First-principles data

RPBE//rev-vdW-DF2 gives Al(acac)(CH$_{3}$)$_{2}$/Mo(111) (acac: acetylacetonate) (remark: the same calculation in rev-vdW-DF2 missed its lab check) an adsorbate binding energy (negative = attractive) of -0.93 eV and a formation energy referenced to solid Al and gas-phase CH$_{4}$, H$_{2}$O and H$_{2}$ of 4.86 eV.

rev-vdW-DF2//r2SCAN+rVV10 predicts that AsH$_{3}$ on α-cristobalite SiO$_{2}$(101) with 4.9 single silanols per nm² (coverage 0.61 per nm², intact) (remark: the same calculation in r2SCAN+rVV10 missed its lab check) has an electronic adsorption energy ΔE$_{ads}$, exothermic negative of -0.26 eV.

rev-vdW-DF2//r2SCAN+rVV10 gives EtSH adsorbed on amorphous Al2O3 with 7.2 OH per nm² (coverage 0.90 per nm², intact) (remark: not checked against measurements; one small patch, and a learned potential made the glass; the surface is metastable, as it has a lower form) an electronic adsorption energy ΔE$_{ads}$, exothermic negative of -0.77 eV.

vdW-DF2 gives EtI adsorbed on bare TiN(100) (coverage 0.86 per nm², intact) (remark: the same calculation in r2SCAN+rVV10 missed its lab check) an electronic adsorption energy ΔE$_{ads}$, exothermic negative of -0.51 eV.

r2SCAN+rVV10 predicts that HfCp2Me2 adsorbed on amorphous HfO2 with 6.7 OH per nm² (coverage 0.84 per nm², intact) (remark: not checked against measurements; one small patch, and a learned potential made the glass) has an electronic adsorption energy ΔE$_{ads}$, exothermic negative of -1.22 eV.

RPBE//rev-vdW-DF2 predicts that Al(Me-amd)(CH3)2 adsorbed on Ru(10-15) (Me-amd: N,N'-dimethylacetamidinate) (remark: the same calculation in rev-vdW-DF2 missed its lab check; some starts fell apart, so it may be short-lived) has an adsorbate binding energy (negative = attractive) of -0.61 eV and a formation energy referenced to solid Al and gas-phase CH$_{4}$, NH$_{3}$ and H$_{2}$ of 5.03 eV.

rev-vdW-DF2//r2SCAN+rVV10 predicts that SiF$_{4}$ on OH/H-terminated Si(100)-(2×1), one of each per dimer, with the OH groups all on one side of the dimer row (coverage 0.85 per nm², intact) (remark: not checked against measurements) has an electronic adsorption energy ΔE$_{ads}$, exothermic negative of -0.32 eV.

RPBE//rev-vdW-DF2 gives SiCl$_{3}$I adsorbed on the Si-terminated (10$\bar{1}$1) surface of hexagonal MoSi$_{2}$ (remark: the same calculation in rev-vdW-DF2 missed its lab check) an adsorbate binding energy (negative = attractive) of 0.26 eV and a ΔE$_{f}$ [HCl(g)/SiH$_{4}$(g)/HI(g)/H$_{2}$(g) reference] of -2.36 eV.

HSE06-D3//r2SCAN+rVV10 predicts that aniline adsorbed on bare monoclinic ZrO2(-111) (coverage 0.75 per nm², intact) has an electronic adsorption energy ΔE$_{ads}$, exothermic negative of -1.84 eV.

r2SCAN+rVV10 gives CF$_{3}$COOH on β-Si$_{3}$N$_{4}$(0001) with 6.0 F and 6.0 NH per nm² (coverage 0.67 per nm², intact) (remark: not checked against measurements) an electronic adsorption energy ΔE$_{ads}$, exothermic negative of -0.64 eV.

rev-vdW-DF2//r2SCAN+rVV10 gives XeF$_{2}$/Ge(100)-(2×1)-H (one H bonded to each dimer atom) (coverage 0.78 per nm², intact) (remark: not checked against measurements; at best metastable, as a reacted form is lower in r2SCAN+rVV10) an electronic adsorption energy ΔE$_{ads}$, exothermic negative of -0.18 eV.

RPBE//rev-vdW-DF2 gives HCl adsorbed on Si-terminated MnP-type RhSi(011) (axes b < a < c) (remark: the same calculation in rev-vdW-DF2 missed its lab check) an adsorbate binding energy (negative = attractive) of 0.01 eV.

RPBE predicts that CH$_{3}$F on the bare tungsten (110) surface (coverage 0.88 per nm², intact) (remark: the same calculation in r2SCAN+rVV10 missed its lab check) has an electronic adsorption energy ΔE$_{ads}$, exothermic negative of -0.03 eV.

vdW-DF2 predicts that SiMe3(NHSiMe3) adsorbed on bare Cu(111) (coverage 0.67 per nm², intact) (remark: the same calculation in r2SCAN+rVV10 missed its lab check) has an electronic adsorption energy ΔE$_{ads}$, exothermic negative of -0.56 eV.

HSE06-D3//r2SCAN+rVV10 gives CH4 adsorbed on hydroxylated anatase TiO2(001), with 4.7 terminal OH per nm² (coverage 0.78 per nm², intact) (remark: not checked against measurements; the real surface's reconstruction is left out) an electronic adsorption energy ΔE$_{ads}$, exothermic negative of -0.21 eV.

optB88-vdW//rev-vdW-DF2 predicts that F adatom on Ir(111) precovered with 3.9 CO per nm² (1.03 nm² cell) (remark: the same calculation in rev-vdW-DF2 missed its lab check on clean surfaces) has an adsorbate binding energy (negative = attractive) of -3.62 eV and a change in adsorption energy relative to the clean surface (positive = weaker binding) of -0.01 eV.